Simulation summary

With transition-state theory on optB88-vdW//r²SCAN+rVV10 (no better than guessing on published processes), we obtain for the initial uptake of (cyclopentadienyl)tris(dimethylamido)hafnium after the inhibitor 1-octanethiol (100 Pa; a layer with a one-molecule gap in each cell wherever it stays) on clean Cu(111) vs. amorphous SiO$_{2}$ with 4.1 OH/nm² (gas-phase precursor at a pressure of 10 Pa) (remark: r2SCAN+rVV10 missed its lab check on sticking probabilities; first steps on ideal surfaces, not a film's selectivity; one patch of a glass that a learned potential made; the slab has a lower form; this approach missed its lab check on selectivity; uptake on Cu(111) is rough) an orders of magnitude by which uptake on Cu(111) is faster than on SiO$_{2}$ at 150 °C of -61.7 and an orders of magnitude by which uptake on Cu(111) is faster than on SiO$_{2}$ at 250 °C of -51.2.